Simulation summary

According to PBEsol, TiNb2AlC2 (P3m1) has a min. optical phonon freq. at Γ (imag. as negative) of 70.40 cm^-1, a phonon resistivity ρph perpendicular to c at T = 300 K of 25.05 micro-ohm cm, a c-axis electron-phonon resistivity at 300 K of 93.17 micro-ohm cm, a λ of 0.292 and a 300 K electron mean free path of 6.931 nm.
According to DD-RSH-CAM, orthorhombic LaTaO4 (-3% biaxial strain in the (100) plane) has a calculated energy gap of 5.89 eV.
At the r2SCAN+SOC level, ScZrSnC (P-6m2) shows a heat of formation of -0.88 eV per atom.
At the r2SCAN level, Cd3Hg2S5 (R3m) shows a volume per atom of 25.6 Å3/atom.
According to optB86b-vdW, Sc3O (P6_322) has a density of electronic states g(E) within roughly 0.2 eV on either side of the Fermi level of 1.431 states/eV per atom.
At the r2SCAN+rVV10 level, palmierite-type Ba3Nb2O8 (R-3m) shows a calculated energy gap of 5.23 eV.
According to r2SCAN, RuNiAgAl2 (I4mm) (+1.5% biaxial strain in the (001) plane) has an intrinsic resistivity at 300 K of 11.2 micro-ohm cm.
At the rVV10 level, TiAuCl6 (P-1) shows a heat of formation of -1.20 eV per atom.
According to r2SCAN, LaGa6AlN8 (P-42m) has a volume per atom of 12.3 Å3/atom.
At the PBEsol level, CeAu2Cd (Fm-3m) shows an a of 6.976 Å, a D_calc of 12.65 g/cm3 and a nearest-neighbor distance averaged over all atoms of 3.021 Å.
According to PBEsol, MgLuAu2Zn2 (P-3m1) has a compression modulus of 96 GPa.
At the r2SCAN+SOC level, FrCsAg2Te2 (P-3m1) shows an electron effective mass of 0.10 m_0.
According to MS0, In4AlN2Sb3 (R3m) has a heat of formation of 0.17 eV per atom.
At the HSE06 level, SrBi2HfO6 (R3) shows a calculated energy gap of 4.29 eV.
At the PBEsol level, NaAlSiO4 (I-4) shows an electron effective mass of 0.48 m_0.
At the r2SCAN+SOC level, Sn4SiGe3 (R3m) shows a density of electronic states g(E) within roughly 0.2 eV on either side of the Fermi level of 0.091 states/eV per atom.